Simulation summary

According to PBEsol on HSE06 geometries, the C-N pair (C_O–N_O) in corundum (Al2O3) (charge 0, spin 1/2, about C1 symmetry) has a total spin population on the Al atoms of 0.15 electrons, a total spin population on the C atoms of 0.58 electrons, a total spin population on the N atoms of 0.09 electrons and a total spin population on the O atoms of 0.18 electrons.